Calculated properties

According to r²SCANh, In2Ga2AlPAs4 [Cm] (remark: doubtful: it includes the strain energy of another functional's geometry) has an enthalpy of mixing ΔH_mix from the Imm2 end members Ga₄AlPAs₄ and In₄AlPAs₄ of 10.09 meV per atom.